α-V2Zn3O8, zinc-site silver (site 2 of 2), 1/6 substitution / r2SCAN meta-GGA / substitution energy E_sub 3.73 eV
titanium cobalt silicide (Ti2Co3Si) (space group P63/mmc), titanium-site manganese, 1/12 substitution / r2SCAN+rVV10 / N(E) within ~0.4 eV of EF 0.947 states/eV per atom / spin polarization P close to the Fermi level -24.33 % / net μ_spin per cell 7.421 Bohr magnetons / maximum atom-resolved spin moment 3.679 Bohr magnetons